DFT results

Task: estimate the PBE result for In2AlN3 in P3m1 (+2% biaxial strain in the (0001) plane).
Answer: mean electron mass 0.07 electron masses

Q: What does r²SCAN give for CSi₉ in I-4 (remark: doubtful)?
A: The mean electron mass is 0.27 electron masses.

Task: estimate the AM05 result for ordered Hf₀.₂₅Ti₀.₇₅O₂ in Immm (under biaxial strain of +2.25% in the (001) plane) (remark: doubtful).
Answer: mean electron mass 1.03 electron masses

Task: estimate the PBEsol result for CsLiMoS₄ in F-43m.
Answer: mean electron mass 3.18 electron masses